{"compound": "rutile GeO₂", "system": "H interstitial complexed with a Ge monovacancy, charge -2, spin 1/2, about Cs symmetry, nucleus: Ge with 6 O at 1.86 to 1.92 Å, 1.92 Å from the atom with the most spin", "method": "r²SCAN on HSE06 geometries", "remark": "the isotropic part lacks core polarization", "isotropic ⁷³Ge hyperfine constant [MHz]": 10.6, "anisotropic ⁷³Ge hyperfine coupling constant b (A∥ = a + 2b) [MHz]": 0.29}
{"compound": "zinc-blende Si₀.₅Ge₀.₅", "system": "F interstitial, an ordered alloy, charge 0, spin 1/2, about Cs symmetry, nucleus: Ge with 1 F at 2.20 Å and 3 Si at 2.36 Å, with the most spin", "method": "DD-PBE0 on HSE06 geometries", "remark": "this charge is never the stable one; the isotropic part lacks core polarization", "isotropic ⁷³Ge hyperfine constant [MHz]": -71.0, "anisotropic ⁷³Ge hyperfine coupling constant b (A∥ = a + 2b) [MHz]": -13.9}